DFT results

| compound | system | theory | remark | result |
|---|---|---|---|---|
| amorphous InGaZnO4 with a low mass density of 4.75 g cm⁻³ | Zn atom (bonded to 4 O; 3.09 Å from the defect) at interstitial H (charge +1; as a hydroxyl; nearest metals In at 2.6 Å, In at 2.6 Å, Zn at 2.8 Å, In at 2.8 Å and Zn at 3.0 Å) | r2SCAN meta-GGA | not checked against measurements; a learned potential made the glass; without the cell's charged background, about 0.2 eV higher per unit of positive charge; with the core hole its sign may differ | initial-state Zn 1s binding-energy shift (relative to its element's mean in the defect-free film) -0.29 eV; initial-state Zn 1s binding-energy shift (relative to the same atom without the defect) 0.16 eV |
| CH3C(O)NCH2 adsorbate on Ni(111) | - | rev-vdW-DF2 | this method missed its lab check | adsorption energy (negative if bound) -2.19 eV; formation energy (against CH4(g), NH3(g), H2O(g) and H2(g)) 2.76 eV |
| a (100) superlattice of rutile TiO2 and HfO2 | 3 and 1 cation planes in turn, stress-free, space group P2, the ideal rutile cell's axes | DFT (PBEsol) | the same calculation in PBEsol on the r2SCAN+rVV10 structure missed its lab check | optical permittivity along a 6.36; optical permittivity along b 6.44; optical permittivity along c 7.06 |
| gas-phase dissociation Ge(NHMe)(NEtMe) → Ge(NHMe) + NEtMe | - | B2GP-PLYP-D3(BJ)//ωB97X-D3(BJ) | not checked against measurements | bond dissociation energy at 0 K 3.08 eV |